DFT results

Pd2MgSrSi2 (space group #164) by PBEsol+DMFT => largest screened d-shell local moment in the paramagnetic phase 0.004 Bohr magnetons, largest unscreened (instantaneous) d-shell local moment 0.671 Bohr magnetons, QP mass enhancement 1.005
In3Cd2ZnV (space group #12) by PBEsol+DMFT => largest screened d-shell local moment in the paramagnetic phase 0.807 Bohr magnetons, largest unscreened (instantaneous) d-shell local moment 2.309 Bohr magnetons, QP mass enhancement 1.468